With HSE06 at r²SCAN's lattice, we obtain for Zn on Ga's site next to interstitial Li in zinc-blende GaAs in F-43m (charge 0, C2v symmetry) a mean Li–As distance over 4 neighbors of the defect Li atom in a 64-site cell with one k-point of 2.494 Å.